Computed values

Task: estimate the DFT (r2SCAN) result for a Zn atom (bonded to 4 O; 3.45 Å from the defect) at an O vacancy (charge +2; the missing O was bonded to 4 Zn; nearest metals Zn at 2.1 Å, Zn at 2.4 Å, Zn at 2.5 Å, Zn at 3.1 Å and Zn at 3.2 Å) in amorphous oxide of In and Zn in the atomic ratio 1:5 (remark: such values missed their lab check; a learned potential made the glass; includes a lasting rearrangement of the glass).
Answer: quadrupole coupling C_Q of ⁶⁷Zn -14.5 MHz and field-gradient asymmetry η 0.56

Task: estimate the PBEsol ΔSCF on r2SCAN+rVV10 geometries result for a surface O atom (bonded to 2 Hf, and to C of the adsorbate; 0.1 Å above the adsorbate-free surface's top heavy atom; O-Hf 2.41 to 2.43 Å, O-adsorbate C 1.24 Å) beside reacted hexafluorobutadiene (split into C4F4 (on Hf and O) and 2 × F (on Hf)) on bare m-HfO₂(001) surface (θ = 0.95 nm⁻²) (remark: its lab check passed, but had no case like this; the surface is metastable, as it has a lower form; other products may be lower; less sure, as electrons probably drifted into a level that the hole pulls down).
Answer: core-level O 1s binding energy (from the vacuum level of the adsorbate-free surface, calibrated to one measured line) 539.24 eV and core-level O 1s binding-energy shift (relative to the substrate's own line) 3.06 eV

Task: estimate the r2SCAN ΔSCF on r2SCAN+rVV10 geometries result for an S atom (in SH; bonded to H, and to Si of the surface) of reacted H2S (split into SH (on Si) and H (on Si)) on bare silicon (111) in the adatom and rest-atom (2×2) reconstruction (θ = 0.65 nm⁻²) (remark: not checked against measurements; the real surface's full reconstruction is left out; other products may be lower).
Answer: core-level S 2p3/2 binding-energy shift (relative to S bonded to 2 H in gaseous H2S) -2.97 eV, initial-state part of the S 2p3/2 shift (relative to S bonded to 2 H in gaseous H2S) 0.05 eV and final-state (screening) part of the S 2p3/2 shift (relative to S bonded to 2 H in gaseous H2S) -3.02 eV

Q: What does rev-vdW-DF2 give for the formation of Rh* and PF₃* from Rh(PF₃)* on Rh(111) precovered with 6.0 × 10¹⁴ P atoms/cm² (A = 1.01 nm²) (remark: this method missed its lab check on clean surfaces' barriers; the barrier may be too high, as the path starts above the reactants' lowest state)?
A: The activation barrier from the adsorbed reactant is 0.84 eV.

Task: estimate the DD-PBE0 result for O-site Cl in amorphous In-Zn mixed oxide ([In]:[Zn] = 5:1) (remark: a learned potential made the glass; not checked against measurements; a lower hop is often missed; one hop doesn't show how mobile it is).
Answer: standard deviation over sites of the lowest single-hop barrier (charge +1, Cl moves to another place) 0.72 eV

Task: estimate the ωB97M-V/C-PCM//B3LYP-D4 with no outer waters and a literature proton hydration energy result for the aqueous equilibrium [Ce(C3H3O4)(H2O)7]³⁺ ⇌ [Ce(C3H3O4)(OH)(H2O)6]²⁺ + H⁺ (ligand, in any protonation state: malonate) (remark: the same calculation in ωB97M-V/SMD missed its lab check).
Answer: pKa at 25 °C -14.3

Task: estimate the r2SCAN+rVV10 result for a C atom (in C4H10AlO; bonded to 3 H and Al) of the adsorbed product of the step Si-H* + AlMe2(OiPr) → Si-AlMe(OiPr)* + CH4 on H/Si₀.₅Ge₀.₅(100)-(2×1) with two H per dimer, one on each atom (θ = 0.82 nm⁻²) (remark: one random arrangement of the alloy; the product may have lower forms).
Answer: bond length C-H 1.09 Å, bond length C-Al 1.94 Å and height above the adsorbate-free surface's top heavy atom 2.7 Å

Q: What does DD-PBE0 on HSE06 geometries give for a pair made of oxygen-site fluorine and hafnium-site gallium in HZO (HfZrO₄) [Pc] (polar orthorhombic phase, Hf and Zr in alternate (001) planes, charge -1, spin 1/2, on the O site with 2 Hf and 1 Zr at a mean 2.11 Å, about C1 symmetry, nucleus: Zr with 7 O at 2.01 to 2.30 Å, 3.45 Å from the atom with the most spin) (remark: this charge is never the stable one)?
A: The net spin on the atom (in its Voronoi cell) is 0.010 electrons.

Q: What does r2SCAN ΔSCF on r2SCAN+rVV10 geometries give for a surface N atom (bonded to H and 3 Ti, and to Ga of the adsorbate; 0.2 Å above the adsorbate-free surface's top heavy atom) beside the adsorbed product of the step N-H* + GaMe3 → N-GaMe2* + CH4 on TiN(111) with NH adsorbed at 100% of the lattice positions that the next N atoms would occupy (θ = 1.08 nm⁻²) (remark: its lab check passed, but had no case like this; an idealized termination; the product may have lower forms)?
A: The core-level N 1s binding energy (from the Fermi level, calibrated to one measured line) is 397.11 eV, the core-level N 1s binding-energy shift (relative to the substrate's own line) is -0.11 eV, the initial-state part of the N 1s shift (relative to the substrate's own line) is -0.61 eV and the final-state (screening) part of the N 1s shift (relative to the substrate's own line) is 0.50 eV.

Task: estimate the r2SCAN+rVV10 result for wurtzite ZnS with Mg on 33.3% of the cation sites (stress-free, one quasi-random Zn32Mg16S48 cell) (remark: not checked against measurements).
Answer: longitudinal sound speed along c at open circuit 6.17 km/s

Task: estimate the PBE0-D3(BJ)/SMD//B3LYP-D4 result for bond-breaking attack by aqueous HF₂⁻, with NH₄⁺ present, on the Si–O bond of the low-k SiOCH model cluster Si(CH₃)₂(OH)–OSiH₃ (microsolvated by 3 additional H2O, c(preassociated etchant) = 1 mol/L, associative path) (remark: this method missed its lab check; the change with temperature is unreliable).
Answer: log10 of the Eyring rate per bond in s⁻¹ (80 °C, 1 mol/L of preassociated etchant) 0.1

Task: estimate the r2SCAN-D4/SMD//B3LYP-D4 result for the transformation of Si(OH)(CH₃)(OSiH₃)₂ plus S(O)₂(OH)(OOH) into Si(OH)(OCH₃)(OSiH₃)₂ plus H₂SO₄ under aqueous conditions (solutes in molecular (undissociated) form, 1 M in pure water, implicit solvation only) (remark: checked against only a few measurements).
Answer: Gibbs energy of reaction at 25 °C -333.3 kJ/mol

Q: What does PBEsol ΔSCF on r2SCAN+rVV10 geometries give for a surface W atom (bonded to H and 10 W, and to C of the adsorbate; level with the adsorbate-free surface's top heavy atom; one of 2 alike) beside the adsorbed product of the step NMe2* → MeN=CH2* + H* (earlier: NMe2 is adsorbed alone) on adsorbate-free W(110) (θ = 0.88 nm⁻²) (remark: its lab check passed, but had no case like this; the product may have lower forms)?
A: The core-level W 4f7/2 binding energy (from the Fermi level, calibrated to one measured line) is 31.27 eV and the core-level W 4f7/2 binding-energy shift (relative to the substrate's own line) is -0.12 eV.

Task: estimate the PBEsol on rescaled r2SCAN geometries result for a free-standing 0.44 nm thick (101) film of Al3Zr [I4/mmm] (D023 structure, 9 atomic layers, both faces Al-terminated and cut 0.49 Å above the next Al layer) (remark: not checked against measurements; the relaxation wasn't fully converged).
Answer: excess energy over the bulk crystal (0 K, surplus atoms referred to Al metal) 0.912 eV/atom and excess energy per nominal surface area (0 K, surplus atoms referred to Al metal) 1.87 J/m²

Q: What does PBEsol on r2SCAN geometries give for silver at an interstitial site in trinickel silicide (Ni₃Si) [Pm-3m] (remark: not checked against measurements; it pushes an atom of Ni off its site)?
A: The solution energy (against bulk Ag) is 5.03 eV.

Q: What does PBEsol on rescaled r2SCAN geometries give for a freestanding 0.44-nm-thick (10-10)-oriented thin film of Al₃Pt₂ [P-3m1] (4 atomic layers, Al-terminated on both sides, T = 300 K, transport along [0001]) (remark: not checked against measurements; very sensitive to the Fermi level)?
A: The ballistic conductance per width is 0.717 G₀/nm, the ballistic conductance per cross-sectional area is 0.127 ×10¹⁵ S/m², the ratio to the bulk's ballistic conductance per area is 0.385 and the ratio to the bulk's conductivity (at the same constant relaxation time) is 0.188.